Simulation summary

With r²SCAN+rVV10, we obtain for CuRb₂S₄Ta [F222] a density ρ of 4.12 g/cm³, an E_compound − E_competing phases of -10 meV atom⁻¹ and a cohesive energy per atom of 4.57 eV per atom. Calculations on BaY2F8 [C2/m] with r²SCAN+rVV10 yield a density ρ of 5.11 g/cm³, an E_compound − E_competing phases of -2 meV atom⁻¹ and a cohesive energy per atom of 6.12 eV per atom. Experimentally, it has a density of 4.97 g/cm³ (monoclinic, single crystal). With vdW-DF3-opt2, we obtain for BiBrMgO₂ [P2₁/m] a density ρ of 5.89 g/cm³ and an E_compound − E_competing phases of 103 meV atom⁻¹. With PBE, we obtain for Ce₃HgN [Pm-3m] a density ρ of 8.91 g/cm³, an E_compound − E_competing phases of -25 meV atom⁻¹, a cohesive energy per atom of 4.45 eV per atom and a D(EF) of 1.65 per eV per atom. With PBE, we obtain for O-form diphosphorus pentoxide a density ρ of 2.45 g/cm³, an E_compound − E_competing phases of -198 meV atom⁻¹ and a cohesive energy per atom of 5.15 eV per atom. In experiments on it, the density is 2.737 g/cm³ (R (orthorhombic), 300 K, pycnometry). In experiments on P4O10 (phase not stated), the cohesive energy is 1612.8 kcal/mol, or 4.9956 eV per atom (crystalline, atomization enthalpy at 298 K, thermochemical enthalpies). Calculations on B₂TcV [Pmc2₁] with r2SCAN yield a density ρ of 7.54 g/cm³, an E_compound − E_competing phases of 10 meV atom⁻¹, a cohesive energy per atom of 6.49 eV per atom and a D(EF) of 0.58 per eV per atom. With r2SCAN, we obtain for MgVO3 [R-3] a density ρ of 4.10 g/cm³, an E_compound − E_competing phases of 24 meV atom⁻¹ and a cohesive energy per atom of 5.77 eV per atom. With r²SCAN+rVV10, we obtain for AlGeSe [R-3m] a density ρ of 4.08 g/cm³ and a cohesive energy per atom of 4.08 eV per atom. Calculations on Ba3P14 [C2] with r²SCAN+rVV10 yield a density ρ of 3.19 g/cm³, an E_compound − E_competing phases of 26 meV atom⁻¹ and a cohesive energy per atom of 3.91 eV per atom. With r2SCAN, we obtain for Ca₃Ge₃Lu₂ [P6₃/mcm] a density ρ of 5.56 g/cm³, an E_compound − E_competing phases of 61 meV atom⁻¹, a cohesive energy per atom of 4.07 eV per atom and a D(EF) of 0.15 per eV per atom. With r2SCAN, we obtain for BHO₃Si [R3] a density ρ of 0.86 g/cm³, an E_compound − E_competing phases of 73 meV atom⁻¹ and a cohesive energy per atom of 5.77 eV per atom. Calculations on B₄Ir₃OsY₂ [C2] with r2SCAN yield a density ρ of 11.24 g/cm³, an E_compound − E_competing phases of 0 meV atom⁻¹, a cohesive energy per atom of 7.03 eV per atom and a D(EF) of 0.41 per eV per atom. Calculations on Li2LuScTe4 [P-3m1] with r²SCAN+rVV10 yield a density ρ of 5.86 g/cm³, an E_compound − E_competing phases of 2 meV atom⁻¹ and a cohesive energy per atom of 4.18 eV per atom. Calculations on GdNi2Be3 [P6/mmm] with r2SCAN yield a density ρ of 6.75 g/cm³, an E_compound − E_competing phases of 55 meV atom⁻¹, a cohesive energy per atom of 4.41 eV per atom and a D(EF) of 0.56 per eV per atom. Calculations on K4Mn3F12 [I4/mmm] with PBE yield a density ρ of 3.07 g/cm³, an E_compound − E_competing phases of 9 meV atom⁻¹ and a cohesive energy per atom of 4.17 eV per atom. Calculations on F₆KLiTi [Cmcm] with r²SCAN+U yield a density ρ of 2.75 g/cm³ and an E_compound − E_competing phases of 42 meV atom⁻¹. With r²SCAN+rVV10, we obtain for Rb2CeBr6 [C2/c] (no spin) a density ρ of 4.50 g/cm³ and a cohesive energy per atom of 3.57 eV per atom. With r²SCAN+rVV10, we obtain for Ni3SnSbS2 [R-3m] (no spin) a density ρ of 6.96 g/cm³, a cohesive energy per atom of 4.23 eV per atom and a D(EF) of 0.33 per eV per atom. Calculations on Ag₂MnO₈V₂ [P1] with r²SCAN+U yield a density ρ of 4.83 g/cm³ and an E_compound − E_competing phases of 27 meV atom⁻¹. With r2SCAN, we obtain for Na₅P₂Ru₂ [I4/mmm] a density ρ of 2.84 g/cm³, an E_compound − E_competing phases of 32 meV atom⁻¹, a cohesive energy per atom of 3.18 eV per atom and a D(EF) of 0.37 per eV per atom. Calculations on KTlI2 [C2/m] with r2SCAN yield a density ρ of 4.21 g/cm³, an E_compound − E_competing phases of 37 meV atom⁻¹ and a cohesive energy per atom of 2.56 eV per atom. With PBE, we obtain for AuIn₂ [P2₁/c] a density ρ of 9.33 g/cm³, an E_compound − E_competing phases of 86 meV atom⁻¹, a cohesive energy per atom of 2.72 eV per atom and a D(EF) of 0.38 per eV per atom. Measurements on AuIn2 (Fm-3m) find a density of 10.3 g/cm³. Calculations on Mo3Be [Cmcm] with r2SCAN yield a density ρ of 9.06 g/cm³, an E_compound − E_competing phases of 39 meV atom⁻¹, a cohesive energy per atom of 5.26 eV per atom and a D(EF) of 0.36 per eV per atom. In experiments on Mo3Be (Pm-3n), the density is 8.425 g/cm³ (X-ray density). With r2SCAN, we obtain for TaMoN [P4/nmm] a density ρ of 13.06 g/cm³, a cohesive energy per atom of 7.01 eV per atom and a D(EF) of 0.235 per eV per atom.